First-principles data

1. cubic S3SeZn4 in P-43m, Zr at the Zn position (Zr_{Zn}), alloy with ordered site occupancies: HSE06 d_min(Zr–S), q = +2 2.42 Å, displacement of Zr from the lattice site in charge state +2 0.04 Å, d_min(Zr–S), q = +1 2.47 Å, displacement of Zr from the lattice site in charge state +1 0.10 Å, d_min(Zr–S), q = 0 2.51 Å, displacement of Zr from the lattice site in charge state 0 0.09 Å